DFT results

We ran MS-B86bl on Mo3 S5 Ta1 Te3 (space group Pm, monoclinic) and found that its density of states within about 0.4 eV of the Fermi level is 0.355 states/eV per atom.

When intermetallic Mg4Pd2GaAl (space group P-6, hexagonal) is calculated with TPSS (remark: doubtful: the k-mesh, or the interpolation on it, may be too coarse), the density of states within about 0.4 eV of the Fermi level is 0.290 states/eV per atom.

When the iron cobalt tin germanide Fe8Co4SnGe3 (space group P-43m, cubic) is calculated with r²SCAN-L, the density of states within about 0.4 eV of the Fermi level is 0.648 states/eV per atom, the spin polarisation near the Fermi level is -15.60 % and the largest spin moment on one atom is 2.721 μB.

We ran DFT-r2SCAN on the iron ruthenium silicide Fe5Ru4Si3 (space group Imm2, orthorhombic) and found that its density of states within about 0.4 eV of the Fermi level is 0.552 states/eV per atom, its spin polarisation near the Fermi level is -4.99 % and its largest spin moment on one atom is 3.075 μB.

We ran DFT-r2SCAN on intermetallic Mn2Pd3Al (space group P4mm, tetragonal) (ferromagnetic (001) planes stacked antiferromagnetically) and found that its density of states within about 0.4 eV of the Fermi level is 0.386 states/eV per atom, its spin polarisation near the Fermi level is 4.11 % and its largest spin moment on one atom is 4.054 μB.

When intermetallic ScAgZn4 (space group P63mc, hexagonal) is calculated with DFT-r2SCAN, the density of states within about 0.4 eV of the Fermi level is 0.480 states/eV per atom.

We ran DFT-PBEsol on Fe2 La4 Os1 Rh1 Si8 (space group Cm, monoclinic) ((001)-plane biaxial strain: +0.5%) and found that its density of states within about 0.4 eV of the Fermi level is 0.543 states/eV per atom, its energy relative to the unstrained cell is 0.612 meV/atom and its mean in-plane stress, positive in tension is 1.234 GPa.

When the copper aluminum fluoride CuAlF6 (space group P3, trigonal) is calculated with DFT-PBEsol, the density of states within about 0.4 eV of the Fermi level is 0.210 states/eV per atom, the spin polarisation near the Fermi level is -8.77 % and the largest spin moment on one atom is 1.101 μB.

When intermetallic CrAl4 (space group I4/m, tetragonal) (FM spin arrangement) is calculated with DFT (LDA), the density of states within about 0.4 eV of the Fermi level is 0.574 states/eV per atom, the spin polarisation near the Fermi level is -3.33 % and the largest spin moment on one atom is 0.212 μB.

When the strontium copper oxide SrCu2O3 (space group Pmmn, orthorhombic) (under an applied pressure of 5 GPa) is calculated with DFT-PBEsol, the density of states within about 0.4 eV of the Fermi level is 0.299 states/eV per atom.

When S2 Se2 Te2 Zr3 (space group P3m1, trigonal) (P3m1 ordered phase, 18% dissimilar pairs) is calculated with r²SCAN+D3(BJ), the density of states within about 0.4 eV of the Fermi level is 0.390 states/eV per atom.

We ran AM05 on Al3 Bi2 P3 S3 (space group Pmm2, orthorhombic) (in the unit cell of In2Al3P3S3) and found that its density of states within about 0.4 eV of the Fermi level is 0.210 states/eV per atom.

When intermetallic Ti5Al3 (space group I4/mcm, tetragonal) (in the unit cell of Zr5Al3) is calculated with GAM (remark: doubtful: the average over energy may be far from the value at the Fermi level itself, and can even change the other way), the density of states within about 0.4 eV of the Fermi level is 1.412 states/eV per atom.

We ran DFT-PBEsol on YNbSe4 (space group C2/c) and found that its density of states within about 0.4 eV of the Fermi level is 0.180 states/eV per atom.

We ran DFT-HSE06 on Au8Mg3 (space group C2/m) and found that its density of states within about 0.4 eV of the Fermi level is 0.227 states/eV per atom.

When the vanadium tungsten germanide VW4Ge3 (space group I4/mcm, tetragonal) ((001)-plane biaxial strain: -0.75%) is calculated with DFT-PBEsol (remark: doubtful: the average over energy may be far from the value at the Fermi level itself, and can even change the other way), the density of states within about 0.4 eV of the Fermi level is 0.543 states/eV per atom.

When the copper indium selenide CuInSe2 (space group R3m, rhombohedral) is calculated with DFT-PBEsol, the density of states within about 0.4 eV of the Fermi level is 0.150 states/eV per atom and the energy relative to the P-4m2 order is 46.51 meV/atom.

When Na2VS2F (space group C2/m) (+3.38% shear strain between [010] and [100]) is calculated with DFT-PBEsol, the density of states within about 0.4 eV of the Fermi level is 0.435 states/eV per atom, the energy relative to the unstrained cell is 2.098 meV/atom and the shear stress is 1.272 GPa.

We ran rev-vdW-DF2 on C1 Si4 Sn1 (space group P3m1, trigonal) ((0001)-plane biaxial strain: -1%) and found that its density of states within about 0.4 eV of the Fermi level is 0.235 states/eV per atom, its energy relative to the unstrained cell is 1.589 meV/atom and its mean in-plane stress, positive in tension is -1.448 GPa.

When intermetallic Y6Au4AlGa (space group Fmmm, orthorhombic) is calculated with r²SCAN+D3(BJ)-ATM, the density of states within about 0.4 eV of the Fermi level is 0.523 states/eV per atom.

When intermetallic NiPtAl12 (space group P-1, triclinic) is calculated with N12, the density of states within about 0.4 eV of the Fermi level is 0.338 states/eV per atom.

When the titanium ruthenium germanide Ti3Ru4Ge4 (space group Immm, orthorhombic) (in the unit cell of Hf3Ru4Ge4) is calculated with EV93, the density of states within about 0.4 eV of the Fermi level is 0.842 states/eV per atom.

When intermetallic Hf6CuAuAl4 (space group I4/mmm, tetragonal) is calculated with DFT-HSE06, the density of states within about 0.4 eV of the Fermi level is 0.566 states/eV per atom.

When CdCrRh4Ga2 (space group P4/mmm) is calculated with DFT-PBEsol (remark: doubtful: the average over energy may be far from the value at the Fermi level itself, and can even change the other way), the density of states within about 0.4 eV of the Fermi level is 0.555 states/eV per atom.

When intermetallic AuCu2Sn3 (space group P63/mmc, hexagonal) is calculated with DFT-r2SCAN, the density of states within about 0.4 eV of the Fermi level is 0.312 states/eV per atom.

We ran SCAN+rVV10 on Pt3 Se6 Te2 V1 (space group P3m1, trigonal) (remark: doubtful: the cells may differ in a second way, such as a distortion that only some of them made, so their differences needn't come from the stated change) and found that its density of states within about 0.4 eV of the Fermi level is 0.386 states/eV per atom.

When magnetite (Fe3O4) (space group Fd-3m, cubic) is calculated with DFT-r2SCAN, the density of states within about 0.4 eV of the Fermi level is 0.522 states/eV per atom, the spin polarisation near the Fermi level is -66.04 % and the largest spin moment on one atom is 3.822 μB. In the lab, it shows an ordered moment of 3.82 μB (single crystal, for Fe, 298 K, A (tetrahedral) site, 1.2% Ti, room temperature uncertain).

We ran HISS on intermetallic NpSn3 (space group Pm-3m, cubic) and found that its density of states within about 0.4 eV of the Fermi level is 0.442 states/eV per atom and its largest spin moment on one atom is 3.924 μB. When NpSn3 (Pm-3m) is measured, the ordered moment is 0.29 μB (AuCu3 type, for Np, from Mössbauer effect, not neutrons).

We ran DFT (LDA) on Zr3IrCoNiAl3 (space group P-62m) and found that its density of states within about 0.4 eV of the Fermi level is 0.535 states/eV per atom.

When Mn1 O8 Pb1 Sb2 (space group Cmmm, orthorhombic) (in the unit cell of MnSnSb2O8) is calculated with DFT-r2SCAN, the density of states within about 0.4 eV of the Fermi level is 0.163 states/eV per atom, the spin polarisation near the Fermi level is 70.09 %, the shear modulus (Hill average) is 63.71 GPa, the Young's modulus (Hill average) is 173.4 GPa, the largest spin moment on one atom is 4.054 μB and the Poisson's ratio (Hill average) is 0.361.

When NiGe2 (space group Cmce) is calculated with DFT-PBEsol, the density of states within about 0.4 eV of the Fermi level is 0.369 states/eV per atom.

We ran TASK on the hafnium niobium tin sulfide HfNbSnS6 (space group P-31c, trigonal) and found that its density of states within about 0.4 eV of the Fermi level is 0.224 states/eV per atom.